Computed values

La2YGaN in P4/mmm, no. 123 | r2SCAN | Re εr at 633 nm wavelength -2.4 | imaginary relative permittivity (2nk) at 633 nm 18
U2As in P21/m, no. 11 | r2SCAN | magnetic moment 0.88 Bohr magnetons per atom
LiAg2US4 in P2/m, no. 10 | r2SCAN | E_f -1.02 eV/atom
LaAu4Al4 in P42/nmc | r2SCAN | interband ε2 at 0.5 eV 73 | interband ε2 at 0.75 eV 45 | interband ε2 at 1 eV 45 | interband ε2 at 1.25 eV 37 | interband ε2 at 1.5 eV 26 | interband ε2 at 2 eV 21